Simulation summary

PBE+U gives Ag6Mn2O7 (space group P2/c) a largest spin moment on one atom of 3.550 μB.